Computed values

Q: What does r2SCAN on HSE06 geometries give for the F_O-P_Si complex in α-quartz silica (charge -1, spin 1/2, about C1 symmetry, nucleus: O with 1 Si at 1.60 Å and 1 P at 1.74 Å, 1.74 Å from the atom with the most spin) (remark: this charge is never the stable one; in a test radical the isotropic part was over 25% off the all-electron value)?
A: The ¹⁷O isotropic hyperfine coupling constant is -138 MHz and the axial component of the ¹⁷O hyperfine tensor, (A∥ − A_iso)/2 is -18.8 MHz.

Q: What does HSE06 hybrid DFT give for interstitial H next to interstitial H in monoclinic HfO2 in P21/c (charge -1, spin 1/2, about Ci symmetry, nucleus: O with 3 Hf at 2.04 to 2.10 Å and 2 H at 2.10 to 2.30 Å, 2.1 Å from the atom with the most spin, mean of 2 alike) (remark: this charge is never the stable one)?
A: The ¹⁷O isotropic hyperfine coupling constant is -4.26 MHz, the axial component of the ¹⁷O hyperfine tensor, (A∥ − A_iso)/2 is -1.39 MHz, the oxygen-17 quadrupole coupling constant (QCC) is 1.15 MHz, the EFG asymmetry parameter η is 0.79, the Voronoi atomic spin population ρ is 0.010 electrons and the spin-up minus spin-down p occupation in the atom's PAW sphere is 0.002 electrons.

Task: estimate the PBEsol on HSE06 geometries result for Ge_Al in alpha-alumina in R-3c (charge 0, spin 1/2, about C3 symmetry, nucleus: O with 4 Al at 1.84 to 1.99 Å, 4.18 Å from the atom with the most spin, mean of 3 alike) (remark: this charge is never the stable one).
Answer: ¹⁷O isotropic hyperfine coupling constant -7.09 MHz, axial component of the ¹⁷O hyperfine tensor, (A∥ − A_iso)/2 -0.92 MHz, oxygen-17 quadrupole coupling constant (QCC) 2.06 MHz and Voronoi atomic spin population ρ 0.006 electrons